Simulation summary

Q: What does r2SCAN+rVV10 give for NaCu2ZrCl8 (space group P-1)?
A: The magnetic moment per atom is 0.1 Bohr magnetons per atom.

Q: What does r²SCAN give for the Sc-Ru-Au-Zn compound ScRuAuZn (space group Pmmm)?
A: The enthalpy of formation is -0.5 eV atom⁻¹.

Q: What does r²SCAN give for La5Cu2Au5 (space group C2/m)?
A: The volume is 25 Å^3/atom.

Q: What does r²SCAN give for BaSrMg2Sn2 (space group P-3m1)?
A: The EFG tensor eigenvalue V_zz for Ba is -1.20 ×10²¹ V/m², the asymmetry parameter η of the Ba EFG tensor is 0.00, the unsigned quadrupole coupling constant (QCC) of Ba is 6.82 MHz, the position of the highest-frequency peak in the barium NQR spectrum is 3.41 MHz, the EFG tensor eigenvalue V_zz for Sr is 0.65 ×10²¹ V/m² and the asymmetry parameter η of the Sr EFG tensor is 0.00.